First-principles data

crystal	system	theory	remark	impurity segregation energy at the most favourable site with respect to a substitutional lattice site in bulk NiAl (negative = exothermic) [eV]
P substituting for Al at the Σ5 (210)[001] symmetric tilt grain boundary in CsCl-type NiAl	one solute atom per 0.73 nm²	RPBE	not checked against measurements	-0.95
substitutional Cu on Ni sites at the NiAl(110)/3C-SiC(111) interface (Si-terminated SiC)	solute coverage 1 atom per 1.16 nm², 10:14 coincidence cell, 10.9° rotation, SiC strained 1.4% and -0.6%	r2SCAN	not checked against measurements; an idealized interface, with no sites tried inside the SiC	-0.23
Mo substituting for Al at the coincidence interface of NiAl(110) with O-terminated α-quartz SiO2(0001)	one solute atom per 1.74 nm², matched at 15:8 surface cells, rotated by 30°, SiO2 strained by 2.9% and 0.8%	PBEsol	not checked against measurements; an idealized interface, with no sites tried inside the SiO2; the partner has distorted	-0.56